DFT results

* SnSi6 (C2/m), neutral Li interstitial, 42-atom cell, Sn-rich: optB88-vdW (remark: doubtful: it includes the strain energy of another functional's geometry) defect formation enthalpy ΔH_f 0.22 eV